Calculated properties

Co₂Ge (Pnma, #62) by MACE-MPA-0 (machine-learned potential) => volume 12 Å³ per atom
SiGe (C2, #5) by SevenNet-l3i5 (machine-learned potential) => volume 22 Å³ per atom
VPdAg (C2/c) by GGA-PBEsol => volume 15 Å³ per atom
NaSe (P6₃/mmc, #194) by r2SCAN meta-GGA => volume 25 Å³ per atom